Computed values

trigonal V2Cu in P-3m1
functional: PBEsol
ΔEf: 0.19 eV per atom

monoclinic Hf4Pt2In5 in P2/m
functional: MS0
remark: doubtful: it includes the strain energy of another functional's geometry
ΔEf: -0.58 eV per atom

tetragonal Mo2Ir3Zn in P4/mmm
functional: PBEsol
ΔEf: -0.31 eV per atom

monoclinic RbKCuP in P2_1/m
functional: r2SCAN
ΔEf: -0.41 eV per atom

orthorhombic Co2InAg3Cu4 in Amm2
functional: SevenNet-l3i5 (machine-learned potential)
remark: doubtful: it relaxed to a cell whose proportions differ from the given one's by over 8%
ΔEf: 0.11 eV per atom

orthorhombic Y2Al3 in Cmcm
functional: rMS-RPBEl
remark: doubtful: it includes the strain energy of another functional's geometry
ΔEf: -0.48 eV per atom

rhombohedral In7P6Sb in R3m
functional: PET-OMat-S (machine-learned potential)
ΔEf: -0.19 eV per atom

tetragonal Co4Pt5Cu in P4/mmm
functional: PBEsol
ΔEf: -0.09 eV per atom

orthorhombic Al8P5Bi3 in Amm2
functional: HSE06
ΔEf: -0.38 eV per atom

V5Sb4 in I4/m
functional: MACE-MPA-0 (machine-learned potential)
ΔEf: -0.12 eV per atom

RbScTe2 in R-3m
functional: MS1
ΔEf: -1.35 eV per atom

Co2VGeSi2 in P4/mmm
functional: MACE-MPA-0 (machine-learned potential)
ΔEf: -0.28 eV per atom

monoclinic Sn3Te4 in C2/m
functional: LDA
remark: doubtful: it includes the strain energy of another functional's geometry
ΔEf: -0.24 eV per atom

tetragonal La3Ga in P4/mmm
functional: PET-OMat-S (machine-learned potential)
ΔEf: -0.27 eV per atom

Ni7GeSi6 in P4/mmm
functional: MACE-MPA-0 (machine-learned potential)
ΔEf: -0.27 eV per atom

orthorhombic C2H6IAs in Pbca
functional: PET-OMAD-S+D3(BJ) (machine-learned potential)
ΔEf: -0.18 eV per atom

LiNi5 in Cmmm
functional: MACE-MPA-0 (machine-learned potential)
ΔEf: 0.02 eV per atom

orthorhombic SiSSe in Pmm2
functional: r2SCAN
remark: doubtful: it includes the strain energy of another functional's geometry
ΔEf: -0.55 eV per atom

orthorhombic Cd2ZnHgTe4 in Pmm2
functional: PBEsol
ΔEf: -0.32 eV per atom

rhombohedral LuAuTe2 in R-3m
functional: PBEsol
ΔEf: -0.58 eV per atom

tetragonal ordered Sn0.5Ge0.5O2 in I-4
functional: r2SCAN
ΔEf: -1.61 eV per atom

rhombohedral Ag2TiWO6 in R3
functional: r²SCAN+rVV10
remark: doubtful: it includes the strain energy of another functional's geometry
ΔEf: -2.02 eV per atom

triclinic CoNi2Sn8 in P-1
functional: LDA
ΔEf: 0.03 eV per atom

Ta2CoCu in I4/mmm
functional: LDA
remark: doubtful: it includes the strain energy of another functional's geometry
ΔEf: 0.01 eV per atom